Computed values

ZrTaC2 (No. 123), O_i (q = 0), periodic cell with 32 atoms; WC; electronic density of states near the Fermi level (within about 0.4 eV) 0.255 states/eV per atom
Hf2Mo2C3 (No. 160), Nb_Mo (3-fold site), 1 out of 8; r2SCAN; electronic density of states near the Fermi level (within about 0.4 eV) 0.415 states/eV per atom
Si2CGe (No. 8), V_Si (q = 0) (site 1 of 6), periodic cell with 36 atoms; PBEsol; electronic density of states near the Fermi level (within about 0.4 eV) 0.146 states/eV per atom
NbMoS4 (No. 187), S_Nb (q = 0), 24-atom supercell at +3% (0001) epitaxial strain; r2SCAN; electronic density of states near the Fermi level (within about 0.4 eV) 0.192 states/eV per atom
epsilon-HfH2, V_Hf (q = 0), periodic cell with 48 atoms; r2SCAN; electronic density of states near the Fermi level (within about 0.4 eV) 0.193 states/eV per atom
HfMoC (Pnma), neutral Hf interstitial, 24-atom cell; AM05; electronic density of states near the Fermi level (within about 0.4 eV) 0.478 states/eV per atom
Fe6PtPd (P4/mmm), Cr substituting for Fe (site 2 of 2), 1 in 24; PBEsol (remark: doubtful); electronic density of states near the Fermi level (within about 0.4 eV) 1.100 states/eV per atom; spin polarization ratio near the Fermi energy -36.87 %; net spin magnetization integrated over the cell 59 μB; highest spin moment of any atom 2.667 μB
Ge5C3 (No. 25), P_C (site 2 of 2), 16.7% P-doped; PBE; electronic density of states near the Fermi level (within about 0.4 eV) 0.169 states/eV per atom